First-principles data

[r2SCAN] tetragonal intermetallic Rh₅Ir₄ (#139): bulk modulus = 324 GPa
[r2SCAN+rVV10] Cs2Sc2PaSe6 (C2/m): site moments (Pa) = 0.95 μB
[r2SCAN] orthorhombic intermetallic TaW (#74): electrons per atom (filled shells, Ta 5d) = 4.0, band centre from the Fermi level (filled shells, Ta 5d) = -2.18 eV, electrons per atom (filled shells, W 5d) = 5.0, band centre from the Fermi level (filled shells, W 5d) = -2.20 eV
[r2SCAN] orthorhombic tantalum manganese carbide Ta₂Mn₂₁C₆ (#42): site moments (Ta) = -0.49 μB
[r2SCAN] tetragonal silver rhodium fluoride Ag₂RhF₆ (#136): field gradient Vzz (Ag) = 1.32 ×10²¹ V/m², field gradient's asymmetry (Ag) = 0.73, field gradient Vzz (Rh) = -9.66 ×10²¹ V/m², field gradient's asymmetry (Rh) = 0.93
[r2SCAN] monoclinic intermetallic ZrRhPd (#8): permittivity at 633 nm (ε1) = 6.8, permittivity at 633 nm (ε2) = 26
[r2SCAN+rVV10] triclinic Cs₂TiSe₂S (#2): energy above hull = 31 meV/atom, cohesive energy = 4.04 eV/atom, density = 3.76 g/cm³
[r2SCAN] HfTiNi2Cu2Ga2 (P-4m2): formation energy = -0.43 eV/atom